DFT results

* AlAs containing 20% GaAs, grown at 900 °C at an anion share of 0.85 and doped with cadmium (10^19 cm⁻³) and tellurium (10^18.7 cm⁻³): r²SCAN log₁₀ of the free-hole density n$_h$ in cm⁻³ 17.89, common logarithm of the solubility per cubic centimeter 19.30, supersaturation of the dopant -0.0238 eV